trigonal LiYCu<sub>2</sub>P<sub>2</sub>(10-10) [P-3m1], 6.8 Å thick film
functional: optB88-vdW
theoretical band gap: 0.00 eV

tetragonal HfCrAl<sub>6</sub> [P4/mmm]
functional: r2SCAN
lattice constant a: 3.882 Å
lattice constant c: 8.417 Å